formula & symmetry & method & ΔE$_f$ [eV/atom] & measured \\
\hline
ScBC & No. 194 & DFT (r2SCAN) & -0.7 & - \\
hexagonal GST-147 & No. 164 & r²SCAN+rVV10 & -0.1 & formation enthalpy = -135.32 kJ/mol (layered tetradymite-like, 298 K, silver-saturated, extrapolated from 455-505 K, EMF of galvanic cells) \\